DFT-r2SCAN predicts that Fe$_{\mathrm{i}}$ in wurtzite AlN (No. 186) (charge +1, 3 unpaired electrons) has a Fe–N distance to the 3 nearest N neighbors of 2.05 angstrom, a stretching force constant between iron and each of its 3 nearest nitrogen atoms of 7.7 eV/Å², a Fe–Al distance to the 3 nearest Al neighbors of 2.24 angstrom, a stretching force constant between iron and each of its 3 nearest aluminum atoms of 9.7 eV/Å², an interatomic distance r between Fe and its 4th–6th closest N atoms of 2.40 angstrom and a Fe–N stretching force constant for the 4th to 6th nearest N atoms of 0.8 eV/Å².